{"compound": "Mg2ZnCd3O6", "space_group": "Cm, no. 8", "method": "LAK", "remark": "doubtful: it includes the strain energy of another functional's geometry", "energy of mixing from Mg5ZnO6 and ZnCd5O6 in the P31m structure [meV/atom]": 5.581}
{"compound": "MgZnCd4O6", "space_group": "Cm, no. 8", "method": "HSE03", "remark": "doubtful: it includes the strain energy of another functional's geometry", "energy of mixing from Mg5ZnO6 and ZnCd5O6 in the P31m structure [meV/atom]": -5.521}